crystal  case  functional  remark  switching barrier [meV per formula unit]  energy of the reversed state relative to the start, with the dopants left in place [meV per formula unit]  spontaneous polarization (half the charge switched along c) [μC/cm²]  spontaneous polarization (normal to the film) [μC/cm²]
Ce-substituted Pca2₁ ZrO2, 6.25% of cation sites  (111) film with εxx = εyy = -1% in the film plane, one Zr30Ce2O64 SQS supercell, homogeneous reversal, former spacer layers carrying the polarization afterwards and former polar layers acting as spacers  r²SCAN+rVV10  not checked against measurements  29.9  0.0  52.5  31.0